Computed values

Si17As12 [F-43m]; HSE06; theoretical Eg 0.91 eV
orthorhombic Sr2MoOS3 [Immm, No. 71]; r²SCAN; theoretical Eg 0.00 eV
rhombohedral LiSr3OsO6 [R-3c, No. 167]; HSE06; theoretical Eg 2.76 eV
Zn3O2 [Cmc21]; r²SCAN; theoretical Eg 0.00 eV
rhombohedral CoNi4AsTe2 [R-3m, No. 166]; r²SCAN; theoretical Eg 0.00 eV
monoclinic Lu2B4O9 [Pc, No. 7]; DD-r2SCANH with spin-orbit coupling; theoretical Eg 8.62 eV
BiSc3O6 [Pmc21]; r2SCAN+rVV10; theoretical Eg 3.48 eV
BaGa2MoS6 [C2/c]; r²SCAN; theoretical Eg 0.28 eV
tetragonal BeGa2SiP4 [I-4, No. 82]; r2SCAN+rVV10; theoretical Eg 1.57 eV
monoclinic CsK2Si2NH4F20 [P21, No. 4]; HSE06; theoretical Eg 6.63 eV
monoclinic GaSn3Sb [C2/m, No. 12]; r2SCAN+rVV10; theoretical Eg 0.00 eV
monoclinic OsSbSe [P21, No. 4]; G0W0 with spin-orbit coupling; theoretical Eg 1.25 eV
monoclinic Cu15O12(AsO4)2 [C2/m, No. 12]; HSE06; theoretical Eg 1.40 eV
orthorhombic K3MoN3 [Cmcm, No. 63]; HSE06; theoretical Eg 2.18 eV
trigonal tungsten(IV) selenide (WSe2) [P31m, No. 157]; r2SCAN+rVV10; theoretical Eg 0.42 eV; vs observed: WSe2 (layer-type, P63/mmc): band gap = 1.2 eV
tetragonal Ti2Mn [I4/mmm, No. 139]; r²SCAN; theoretical Eg 0.00 eV